When LaRhBr in R-3m is calculated with r²SCAN+rVV10, the reflectance at 450 nm is 48 %, the reflectance at 550 nm is 54 %, the reflectance at 633 nm is 55 % and the reflectance at 650 nm is 53 %. We ran r²SCAN on Sm2InGe2 in P4/mbm and found that its reflectance at 450 nm is 53 %, its reflectance at 550 nm is 52 %, its reflectance at 633 nm is 57 % and its reflectance at 650 nm is 57 %. We ran r²SCAN on CaPd2SbH in Cmcm and found that its reflectance at 450 nm is 33 %, its reflectance at 550 nm is 32 %, its reflectance at 633 nm is 34 % and its reflectance at 650 nm is 34 %. When Li3Sc2HfS6 in C2/m is calculated with r²SCAN, the reflectance at 450 nm is 24 %, the reflectance at 550 nm is 19 %, the reflectance at 633 nm is 16 % and the reflectance at 650 nm is 15 %. When La3Ni2O7 in Cmcm is calculated with r²SCAN+U, the reflectance at 450 nm is 13 %, the reflectance at 550 nm is 10 %, the reflectance at 633 nm is 11 % and the reflectance at 650 nm is 11 %. We ran r²SCAN on Y6Ni2Sb in Immm and found that its reflectance at 450 nm is 48 %, its reflectance at 550 nm is 47 %, its reflectance at 633 nm is 50 % and its reflectance at 650 nm is 51 %. We ran r²SCAN on HfTiW in Imma and found that its reflectance at 450 nm is 62 %, its reflectance at 550 nm is 55 %, its reflectance at 633 nm is 53 % and its reflectance at 650 nm is 53 %. We ran r²SCAN on BaSr2Zn4 in Immm and found that its reflectance at 450 nm is 60 %, its reflectance at 550 nm is 67 %, its reflectance at 633 nm is 72 % and its reflectance at 650 nm is 72 %. When ScRuB4 in Cmmm is calculated with r²SCAN, the reflectance at 450 nm is 48 %, the reflectance at 550 nm is 46 %, the reflectance at 633 nm is 47 % and the reflectance at 650 nm is 47 %. When ordered Ta0.25Nb0.75C in Cmmm is calculated with r²SCAN, the reflectance at 450 nm is 32 %, the reflectance at 550 nm is 45 %, the reflectance at 633 nm is 53 % and the reflectance at 650 nm is 55 %. When CaPt2Au4 in I4/mmm is calculated with r²SCAN, the reflectance at 450 nm is 47 %, the reflectance at 550 nm is 51 %, the reflectance at 633 nm is 60 % and the reflectance at 650 nm is 61 %. When Ca4MgAg in P4/mmm is calculated with r²SCAN, the reflectance at 450 nm is 54 %, the reflectance at 550 nm is 68 %, the reflectance at 633 nm is 80 % and the reflectance at 650 nm is 81 %.